Simulation summary

r²SCAN run on Ta6Ru6AsTe23 (space group No. 8) finished: bulk modulus K = 26 GPa
r2SCAN+U run on β-alumina-type KFe11O17 finished: bulk modulus K = 128 GPa
r²SCAN run on TaMo7Ge4Si12 (space group No. 123) finished: bulk modulus K = 196 GPa
r²SCAN run on MnFe3N4 (space group Pmc21) finished: bulk modulus K = 161 GPa
r²SCAN run on Ag3Zn2TaO6 (space group No. 12) finished: bulk modulus K = 134 GPa
r²SCAN run on LuTi5Pt5AuGe6 (space group Pmm2) finished: bulk modulus K = 152 GPa
r²SCAN run on Cs2InGaF6 (space group No. 1) finished: bulk modulus K = 21 GPa
r2SCAN+rVV10 run on CaYSi2Te6 (space group P312) finished: bulk modulus K = 24 GPa
r2SCAN+rVV10 run on YAl3C3 (space group No. 62) finished: bulk modulus K = 168 GPa
r2SCAN+rVV10 run on Cs2NaAs (space group No. 194) finished: bulk modulus K = 14 GPa
r2SCAN+rVV10 run on CuGaSiTe4 (space group No. 82) finished: bulk modulus K = 41 GPa
r²SCAN run on CsRbCa2HfNb2O10 (space group P21/c) finished: bulk modulus K = 68 GPa
r2SCAN+rVV10 run on Mg20Sb13 (space group No. 2) finished: bulk modulus K = 37 GPa
r²SCAN run on Li6PbCd2O6 (space group No. 148) finished: bulk modulus K = 100 GPa
r²SCAN run on HfOs (space group No. 221) finished: bulk modulus K = 236 GPa
r²SCAN run on TcGe (space group P213) finished: bulk modulus K = 209 GPa
r²SCAN run on Sm2BeGa2O7 (space group P-421m) finished: bulk modulus K = 135 GPa
r2SCAN+U run on MnVO4 (space group C2/c) finished: bulk modulus K = 75 GPa
r²SCAN run on RbBaSbO4 (space group P212121) finished: bulk modulus K = 50 GPa
r²SCAN run on Mn2Pt5Cd3 (space group P4/mmm) finished: bulk modulus K = 165 GPa
r²SCAN run on Pt3Ag (space group No. 166) finished: bulk modulus K = 218 GPa
r2SCAN+rVV10 run on CaSnTeO6 (space group P312) finished: bulk modulus K = 112 GPa
r2SCAN+D4 run on BiCdO2I (space group No. 99) finished: bulk modulus K = 57 GPa
r2SCAN+rVV10 run on BAsO3 (space group No. 146) finished: bulk modulus K = 36 GPa